Simulation summary

YAlGeO5 in #55 was studied in r2SCANh, where its calculated widest gap in the density of states around EF equals 5.836 eV and its calculated occupied-unoccupied gap equals 5.836 eV.

the NaLiZnTe2(11-20) surface in #156 (6.6 Å thick film) was studied in GGA-PBEsol, where its surface formation energy equals 0.33 J/m2.

AlVO4 in P2/c was studied in HSE, where its calculated widest gap in the density of states around EF equals 2.918 eV and its calculated occupied-unoccupied gap equals 2.918 eV.

Within HISS, the Y4ScS4(1 1 0) surface in #87 (11.9 Å thick film) is found to have a work function φ of 2.56 eV.